## low-density a-InGaZnO4 model with ρ = 4.75 g·cm⁻³, hydroxyl's H at an O vacancy holding two H (charge +2)
r²SCAN results
remark: such values missed their lab check, which had only other elements; a learned potential made the glass; some sites include a lasting rearrangement of the glass
size of the quadrupole coupling C_Q of ²H (mean over 8 sites): 0.276 MHz
size of the quadrupole coupling C_Q of ²H (lowest of 8 sites): 0.186 MHz
size of the quadrupole coupling C_Q of ²H (highest of 8 sites): 0.306 MHz
scatter (1σ) of the size of the quadrupole coupling C_Q of ²H (over 8 sites): 0.040 MHz